DFT results

IrAgCu2 in P4/mmm, tetragonal (5 GPa) was studied in r2SCAN+SOC, where its density of electronic states g(E) within roughly 0.2 eV on either side of the Fermi level equals 0.745 states/eV per atom and its ⟨vF⟩ equals 3.722 10⁵ m/s. In4SnSb in P4/mmm, tetragonal was studied in r2SCAN+SOC, where its density of electronic states g(E) within roughly 0.2 eV on either side of the Fermi level equals 0.488 states/eV per atom.